First-principles data

PET-OMAD-S (machine-learned potential) run on Zr₂In₃Al₃ in P4̄m2, uniaxial strain ∥ [001]: +1.5% finished: strain energy per atom = 0.741 meV atom⁻¹, uniaxial stress (tension positive) = 0.727 GPa